{"compound": "Hf1 O4 Zr1", "space_group": "Pc, No. 7", "system": "C-Ga pair (C_{O}–Ga_{Hf}), polar orthorhombic phase, Hf and Zr in alternate (001) planes, charge 0, spin 1/2, on the O site with 2 Hf and 1 Zr at a mean 2.11 Å, about C1 symmetry, nucleus: Zr with 7 O at 2.08 to 2.24 Å, 3.1 Å from the atom with the most spin", "method": "DFT-HSE06", "remark": "this charge is never the stable one; the isotropic part is numerically unsure by about 3 MHz; the isotropic part lacks core polarization", "isotropic ⁹¹Zr hyperfine coupling a [MHz]": -15.1}
{"compound": "m-ZrO₂", "system": "Al-La pair (Al_{Zr}–La_{Zr}), charge -1, spin 1/2, about C1 symmetry, nucleus: Zr with 7 O at 2.02 to 2.34 Å, 3.62 Å from the atom with the most spin", "method": "r2SCAN on HSE06 geometries", "remark": "this charge is never the stable one; the isotropic part is numerically unsure by about 3 MHz; the isotropic part lacks core polarization; in a test radical the isotropic part was over 25% off the all-electron value", "isotropic ⁹¹Zr hyperfine coupling a [MHz]": 4.39}